r2SCAN with spin–orbit coupling run on F₆PdSr₂ (Cmce) finished: hole-band spin splitting = 0.00 meV, valence-band linear Rashba/Dresselhaus spin-splitting coefficient = 0.00 eV Å, conduction-band spin splitting Δ_c = 0.00 meV, CB spin-splitting coefficient α = 0.00 eV Å
r2SCAN+rVV10 run on LiTlHgF4 (P21/m) finished: volume per atom = 15.2 Å³/atom